First-principles data

According to r2SCAN+rVV10, the reaction Ta-O + HBr → Ta-Br + H-O of one molecule with one Ta-O bond in Ta2O5 with an amorphous structure (at one 1.9 Å bond picked for a low transition state and for a low product, with the attacked Ta bonded to 5 O, and the leaving O to 2 Ta at an angle of 147° to the bond, in the product) (remark: a learned potential made the glass; other bonds change too; the attacked bond doesn't fully break) has a Ta–O distance (attacked atom to leaving atom) of 2.14 Å, a Ta···Br separation of the attacked centre and the guest molecule's Br of 2.67 Å, a Br–H distance (Br from the molecule, H the transferred atom) of 3.63 Å and an internuclear distance r from the migrating H to the leaving-group O of 0.98 Å.